Task: estimate the PBEsol ΔSCF on r2SCAN+rVV10 geometries result for a surface Ru atom (bonded to 6 Al and 4 Ru, and to 2 C of the adsorbate; 0.2 Å above the adsorbate-free surface's top heavy atom) beside intact adsorbed thiophene on clean RuAl(110) slab (θ = 1.00 nm⁻²) (remark: its lab check passed, but had no case like this; at best metastable, as a reacted form is lower).
Answer: core-level Ru 3d5/2 binding-energy shift (relative to the substrate's own line) 0.28 eV